Calculated properties

crystal & symmetry & system & functional & remark & result \\
\hline
Sr2CuO3 & Immm & Cu 2p core level, reference: copper, in space group 225 & DFT-r2SCAN & Divalent Cu's line probably comes out about 2 eV too low, so even the shift's sign may be wrong & binding energy from the valence band top 931.98 eV; binding energy shift -0.72 eV; screening part of the shift -0.86 eV \\
GdVO4 & I41/amd & Gd 3d5/2 core level & DFT-HSE06 & - & binding energy from the valence band top 1179.40 eV \\